1. substitutional Ir at a site 4.4 Å below the Mo(110) surface: BEEF-vdW on rescaled rev-vdW-DF2 geometries (remark: the same calculation in rev-vdW-DF2 missed its lab check on pure metals) substitution energy (Ir taken from solid Ir, Mo returned to solid Mo) 0.32 eV
2. Ge-doped Al(111) (one substitutional Ge in the topmost layer): BEEF-vdW on rescaled rev-vdW-DF2 geometries (remark: the same calculation in rev-vdW-DF2 missed its lab check on pure metals) substitution energy (Ge taken from solid Ge, Al returned to solid Al) 0.11 eV, segregation energy (from the like site 4.7 Å deep, negative if this site is favored) -0.40 eV
3. As in place of one Si atom 5.4 Å below the Sc-terminated ScSi(010) surface, axes c < a < b: BEEF-vdW on rescaled rev-vdW-DF2 geometries (remark: the same calculation in rev-vdW-DF2 missed its lab check on pure metals) substitution energy (As taken from gaseous AsH3 minus 3/2 H2, Si returned to solid Si) -0.91 eV
4. CsCl-type RuSi(110) slab with one Sb-for-Si substitution 2.1 Å below its Ru/Si-terminated surface: r2SCAN+rVV10 on rescaled rev-vdW-DF2 geometries (remark: the same calculation in rev-vdW-DF2 missed its lab check on pure metals) substitution energy (Sb taken from gaseous SbH3 minus 3/2 H2, Si returned to solid Si) 1.28 eV, segregation energy (from the like site 4.2 Å deep, negative if this site is favored) -0.10 eV
5. W in place of one Ni atom 0.5 Å below the Ni/Si-terminated NiSi(111) surface, axes b < a < c: RPBE on rescaled rev-vdW-DF2 geometries (remark: the same calculation in rev-vdW-DF2 missed its lab check on pure metals) substitution energy (W taken from solid W, Ni returned to ferromagnetic solid Ni) 2.17 eV, segregation energy (from the like site 4.0 Å deep, negative if this site is favored) 0.39 eV
6. Cu_W substitutional defect in amorphous Ni<sub>55</sub>W<sub>45</sub>, avg. over sites: RPBE on r2SCAN geometries (remark: not checked against measurements; a learned potential made the glass; only 1 site gave a value) substitution energy (against bulk Cu and bulk W) 0.67 eV
7. substitutional Ag at a site 4.5 Å below the Pd(111) surface: r2SCAN+rVV10 on rescaled rev-vdW-DF2 geometries (remark: the same calculation in rev-vdW-DF2 missed its lab check on pure metals) substitution energy (Ag taken from solid Ag, Pd returned to solid Pd) -0.07 eV
8. Al in place of one W atom 1.2 Å below the Si-terminated tetragonal WSi2(112) surface: BEEF-vdW on rescaled rev-vdW-DF2 geometries (remark: the same calculation in rev-vdW-DF2 missed its lab check on pure metals) substitution energy (Al taken from solid Al, W returned to solid W) 2.09 eV, segregation energy (from the like site 5.1 Å deep, negative if this site is favored) -0.16 eV
9. Ga_Si in CoSi<sub>2</sub>(111) (Si termination, depth 6.1 Å): RPBE on rescaled rev-vdW-DF2 geometries (remark: the same calculation in rev-vdW-DF2 missed its lab check on pure metals; the thin clean slab is slightly more stable with its upper planes slid) substitution energy (Ga taken from gaseous GaH3 minus 3/2 H2, Si returned to solid Si) -0.49 eV
10. Al/Ir-terminated IrAl(110) with one Al atom 2.2 Å below the surface replaced by Pt: RPBE on rescaled rev-vdW-DF2 geometries (remark: the same calculation in rev-vdW-DF2 missed its lab check on pure metals) substitution energy (Pt taken from solid Pt, Al returned to solid Al) 3.01 eV, segregation energy (from the like site 4.4 Å deep, negative if this site is favored) -0.33 eV
11. W_Ru substitutional defect in amorphous Ru<sub>37</sub>Ta<sub>37</sub>N<sub>26</sub>, avg. over sites: RPBE on r2SCAN geometries (remark: not checked against measurements; a learned potential made the glass; only 2 sites gave a value) substitution energy (against bulk W and bulk Ru) 0.64 eV
12. Zr in place of one Si atom 2.5 Å below the Si-terminated tetragonal MoSi2(112) surface: rev-vdW-DF2 (remark: this method missed its lab check on pure metals) substitution energy (Zr taken from solid Zr, Si returned to solid Si) 1.00 eV, segregation energy (from the like site 4.4 Å deep, negative if this site is favored) -0.22 eV
13. one tin atom incorporated on the ruthenium sublattice of RuAl at 4.3 Å below the aluminum-terminated (100) face: r2SCAN+rVV10 on rescaled rev-vdW-DF2 geometries (remark: the same calculation in rev-vdW-DF2 missed its lab check on pure metals) substitution energy (Sn taken from solid α-Sn, Ru returned to solid Ru) 1.10 eV
14. one platinum atom incorporated on the titanium sublattice of Al<sub>3</sub>Ti at 4.0 Å below the aluminum-terminated (110) face: r2SCAN+rVV10 on rescaled rev-vdW-DF2 geometries (remark: the same calculation in rev-vdW-DF2 missed its lab check on pure metals) substitution energy (Pt taken from solid Pt, Ti returned to solid Ti) -0.30 eV
15. Zn in place of one Rh atom in the top plane of the Rh(111) surface: r2SCAN+rVV10 on rescaled rev-vdW-DF2 geometries (remark: the same calculation in rev-vdW-DF2 missed its lab check on pure metals; the slab may have a lower magnetic state) substitution energy (Zn taken from solid Zn, Rh returned to solid Rh) -1.06 eV, segregation energy (from the like site 4.3 Å deep, negative if this site is favored) -0.72 eV
16. F in place of one Ir atom in the top plane of the stepped Ir(211) surface, F relaxes off the site: RPBE on rescaled rev-vdW-DF2 geometries (remark: the same calculation in rev-vdW-DF2 missed its lab check on pure metals; metastable, as the impurity lies lower away from the site) substitution energy (F taken from gaseous HF minus ½ H2, Ir returned to solid Ir) 0.48 eV, segregation energy (from the like site 4.6 Å deep, negative if this site is favored) -4.17 eV
17. substitutional Al at a site 2.3 Å below the Pt(111) surface: rev-vdW-DF2 (remark: this method missed its lab check on pure metals) substitution energy (Al taken from solid Al, Pt returned to solid Pt) -3.00 eV, segregation energy (from the like site 4.6 Å deep, negative if this site is favored) -0.15 eV
18. N in place of one Ta atom 3.3 Å below the N-terminated ε-TaN(10-11) surface, relaxed N position: off-site: RPBE on rescaled rev-vdW-DF2 geometries (remark: the same calculation in rev-vdW-DF2 missed its lab check on pure metals) substitution energy (N taken from gaseous NH3 minus 3/2 H2, Ta returned to solid Ta) 5.83 eV
19. Ga in place of one Ni atom 0.2 Å below the Al/Ni-terminated NiAl(110) surface, Ga relaxes off the site: RPBE on rescaled rev-vdW-DF2 geometries (remark: the same calculation in rev-vdW-DF2 missed its lab check on pure metals) substitution energy (Ga taken from gaseous GaH3 minus 3/2 H2, Ni returned to ferromagnetic solid Ni) -0.89 eV, segregation energy (from the like site 4.2 Å deep, negative if this site is favored) -1.59 eV
20. Pt in place of one Al atom in the top plane of the Al/Rh-terminated RhAl(110) surface: rev-vdW-DF2 (remark: this method missed its lab check on pure metals) substitution energy (Pt taken from solid Pt, Al returned to solid Al) 1.97 eV, segregation energy (from the like site 4.3 Å deep, negative if this site is favored) -0.76 eV
21. N in place of one Si atom 0.3 Å below the Si-terminated C49-TiSi2(021) surface, axes a < c < b, N relaxes off the site: r2SCAN+rVV10 on rescaled rev-vdW-DF2 geometries (remark: the same calculation in rev-vdW-DF2 missed its lab check on pure metals; the real surface would probably be partly covered by its own adatoms) substitution energy (N taken from gaseous NH3 minus 3/2 H2, Si returned to solid Si) 0.48 eV, segregation energy (from the like site 5.1 Å deep, negative if this site is favored) -2.51 eV
22. Hf in place of one Co atom 2.1 Å below the Al/Co-terminated CoAl(110) surface: BEEF-vdW on rescaled rev-vdW-DF2 geometries (remark: the same calculation in rev-vdW-DF2 missed its lab check on pure metals) substitution energy (Hf taken from solid Hf, Co returned to ferromagnetic solid Co) 1.21 eV, segregation energy (from the like site 4.1 Å deep, negative if this site is favored) -1.39 eV
23. Cu in place of one Al atom 2.3 Å below the Al-terminated θ-CuAl2(001) surface: rev-vdW-DF2 (remark: this method missed its lab check on pure metals) substitution energy (Cu taken from solid Cu, Al returned to solid Al) 0.25 eV, segregation energy (from the like site 4.7 Å deep, negative if this site is favored) -0.05 eV
24. Sb substituting for one Sc atom at a depth of 4.9 Å in Al/Sc-terminated Al<sub>3</sub>Sc(111): rev-vdW-DF2 (remark: this method missed its lab check on pure metals) substitution energy (Sb taken from gaseous SbH3 minus 3/2 H2, Sc returned to solid Sc) 2.25 eV
25. As in place of one Co atom 1.9 Å below the ferromagnetic Co(0001) surface: BEEF-vdW on rescaled rev-vdW-DF2 geometries (remark: the same calculation in rev-vdW-DF2 missed its lab check on pure metals) substitution energy (As taken from gaseous AsH3 minus 3/2 H2, Co returned to ferromagnetic solid Co) -0.38 eV, segregation energy (from the like site 4.0 Å deep, negative if this site is favored) 0.24 eV
26. Zn-doped Ru(0001) (one substitutional Zn in the topmost layer): r2SCAN+rVV10 on rescaled rev-vdW-DF2 geometries (remark: the same calculation in rev-vdW-DF2 missed its lab check on pure metals) substitution energy (Zn taken from solid Zn, Ru returned to solid Ru) -0.88 eV, segregation energy (from the like site 4.2 Å deep, negative if this site is favored) -1.29 eV
27. B in place of one Si atom 3.1 Å below the Si-terminated PtSi(011) surface, axes b < a < c: BEEF-vdW on rescaled rev-vdW-DF2 geometries (remark: the same calculation in rev-vdW-DF2 missed its lab check on pure metals) substitution energy (B taken from gaseous BH3 minus 3/2 H2, Si returned to solid Si) 0.42 eV, segregation energy (from the like site 5.1 Å deep, negative if this site is favored) -0.07 eV
28. substitutional Pt at a site 4.6 Å below the W(100) surface: RPBE on rescaled rev-vdW-DF2 geometries (remark: the same calculation in rev-vdW-DF2 missed its lab check on pure metals) substitution energy (Pt taken from solid Pt, W returned to solid W) 0.78 eV
29. one copper atom incorporated on the tantalum sublattice of Al<sub>3</sub>Ta at 1.3 Å below the aluminum-terminated (110) face, relaxed Cu position: off-site: RPBE on rescaled rev-vdW-DF2 geometries (remark: the same calculation in rev-vdW-DF2 missed its lab check on pure metals) substitution energy (Cu taken from solid Cu, Ta returned to solid Ta) 1.35 eV, segregation energy (from the like site 4.0 Å deep, negative if this site is favored) -0.06 eV
30. one Ga atom filling a single Si vacancy in the top atomic layer of the Si-terminated (10-12) facet of NbSi<sub>2</sub>: rev-vdW-DF2 (remark: this method missed its lab check on pure metals) substitution energy (Ga taken from gaseous GaH3 minus 3/2 H2, Si returned to solid Si) -1.17 eV, segregation energy (from the like site 4.1 Å deep, negative if this site is favored) -0.21 eV
31. silicon substituted for one zirconium atom 4.6 Å beneath the silicon-terminated (021) surface of ZrSi<sub>2</sub>, axes c < a < b: RPBE on rescaled rev-vdW-DF2 geometries (remark: the same calculation in rev-vdW-DF2 missed its lab check on pure metals; metastable, as a structure with a displaced host atom lies lower) substitution energy (Si taken from solid Si, Zr returned to solid Zr) 4.51 eV
32. silicon substituted for one nickel atom 0.7 Å beneath the silicon-terminated (111) surface of NiSi<sub>2</sub>: RPBE on rescaled rev-vdW-DF2 geometries (remark: the same calculation in rev-vdW-DF2 missed its lab check on pure metals) substitution energy (Si taken from solid Si, Ni returned to ferromagnetic solid Ni) 2.15 eV, segregation energy (from the like site 3.8 Å deep, negative if this site is favored) -0.67 eV